First-principles data

[r²SCAN] Ti8W7 [P42/mnm]: density ρ = 11.38 g/cm³, energy above the convex hull of competing phases = 122 meV atom⁻¹, cohesive energy = 6.14 eV atom⁻¹, total density of states (TDOS) at EF = 0.70 per eV per atom
[r²SCAN] TiIrGe [Pnma]: density ρ = 11.37 g/cm³, energy above the convex hull of competing phases = -74 meV atom⁻¹, cohesive energy = 6.01 eV atom⁻¹, total density of states (TDOS) at EF = 0.77 per eV per atom
[r²SCAN+rVV10] CaC2O4 (calcium oxalate) [Pmna, No. 53]: density ρ = 1.97 g/cm³, energy above the convex hull of competing phases = 94 meV atom⁻¹, cohesive energy = 6.12 eV atom⁻¹
[r²SCAN] InS (indium monosulfide) [Pnnm, No. 58]: density ρ = 4.91 g/cm³, energy above the convex hull of competing phases = -37 meV atom⁻¹, cohesive energy = 3.38 eV atom⁻¹ [measured: density 5.18 g/cm³]
[r²SCAN+rVV10] Sc3SbTe2 [Immm, No. 71]: density ρ = 5.62 g/cm³, energy above the convex hull of competing phases = 42 meV atom⁻¹, cohesive energy = 4.68 eV atom⁻¹, total density of states (TDOS) at EF = 0.62 per eV per atom
[r²SCAN] VZn2 intermetallic [I4/mmm, No. 139]: density ρ = 7.26 g/cm³, energy above the convex hull of competing phases = -23 meV atom⁻¹, cohesive energy = 2.64 eV atom⁻¹, total density of states (TDOS) at EF = 0.31 per eV per atom
[r²SCAN+rVV10] MgZn2S3 (magnesium zinc sulfide) [Cmc2_1, No. 36]: density ρ = 3.41 g/cm³, energy above the convex hull of competing phases = 28 meV atom⁻¹, cohesive energy = 3.59 eV atom⁻¹
[PBEsol] rock-salt ZrN [Fm-3m]: density ρ = 7.41 g/cm³, energy above the convex hull of competing phases = -97 meV atom⁻¹, total density of states (TDOS) at EF = 0.33 per eV per atom [measured: density 7.32 g/cm³ (cubic, 293 K)]
[r²SCAN] half-Heusler VFeSb, spin-unpolarized: density ρ = 7.98 g/cm³, cohesive energy = 4.07 eV atom⁻¹
[r²SCAN] URhSi2 [Pnma]: density ρ = 9.50 g/cm³, energy above the convex hull of competing phases = -32 meV atom⁻¹, cohesive energy = 5.86 eV atom⁻¹, total density of states (TDOS) at EF = 0.22 per eV per atom
[r²SCAN] Hf6N [P-31m]: density ρ = 13.15 g/cm³, energy above the convex hull of competing phases = 11 meV atom⁻¹, cohesive energy = 6.80 eV atom⁻¹, total density of states (TDOS) at EF = 0.66 per eV per atom
[r²SCAN] SrSi2 [P4332]: density ρ = 3.41 g/cm³, energy above the convex hull of competing phases = -31 meV atom⁻¹, cohesive energy = 4.13 eV atom⁻¹, total density of states (TDOS) at EF = 0.11 per eV per atom [measured: density 3.35 g/cm³ (cubic)]